Calculated properties

GGA-PBE predicts that ordered Sc0.5In0.5N [R-3m, no. 166] (under 8 GPa pressure) has a cell length a of 3.240 Å, a c lattice constant of 15.52 Å, a ρ_calc of 6.631 g/cm^3, a mean nearest-neighbour distance of 2.255 Å, a minimum first-shell distance around Sc of 2.235 Å and a d_max from Sc to its first coordination shell of 2.235 Å.